DFT results

germanium (100)-(2×1) surface with one OH group and one hydrogen atom per dimer and the groups lined up on one side of the row, band of the O-H stretch of OH bonded to Ge (the higher in wavenumber of 2 such; one mode per cell) at the reacting site after the step O-H* + HfCl4 → O-HfCl3* + HCl, computational cell 1.3 nm² in area by PBEsol (remark: not checked against measurements; the product may have lower forms) → out-of-plane IR intensity per cell 21 km/mol